Computed values

With PBE+D3, we obtain for gallium monophosphide (1 1 0) (thickness t = 3.8 Å) (remark: doubtful: it includes the strain energy of another functional's geometry) a surface energy per unit area of 0.77 J m-2. As measured, it has a surface energy of 0.94 J/m² ((110) face, fracture energy, fracture experiments).

Calculations on stannite Cu2HgGeS4 with r²SCAN yield a calculated widest DOS gap near the Fermi level E_F of 0.316 eV and a calculated ε(lowest unoccupied) − ε(highest occupied) of 0.316 eV. When Cu2HgGeS4 (high-temperature orthorhombic, Pmn21) is measured, the band gap is 1.6 eV.

With GGA-PBE, we obtain for Ti3TaNb2C6 (P2/m, No. 10) a DOS near E_F (about ±0.4 eV) of 0.302 states/eV per atom.

With r²SCAN, we obtain for the (010) surface of NaNO2 (Imm2) (8.1 Å film) an E_vac − E_VBM of 6.54 eV.

Calculations on Si_Al (4-fold site) in Al2NP (R3m, No. 160) (7.14% Si-doped) with GGA-PBEsol yield a unit cell dimension a of 3.434 Å, an average distance from the impurity site to its closest neighbour of 1.809 Å and a relative variation of the volume per atom of -1.209 %.

Calculations on a neutral S vacancy (site 5 of 5) in ZnS (Cm) (30-atom cell, S-rich) with DFT-LDA (remark: doubtful: it includes the strain energy of another functional's geometry) yield a formation energy E_f of 4.32 eV.

Calculations on Cl_i (q = 0) in rocksalt silver monochloride (Fm-3m, No. 225) (supercell size: 32 atoms, chemical potential limit: Ag-rich) with PET-OMat-S (machine-learned potential) yield a formation energy E_f of 1.35 eV.

Calculations on FeB-type HfSi (Pnma) with GGA-PBE (remark: doubtful: it includes the strain energy of another functional's geometry) yield an enthalpy of formation of -0.81 eV atom⁻¹. When it is measured, the formation enthalpy is -142.26 kJ/mol.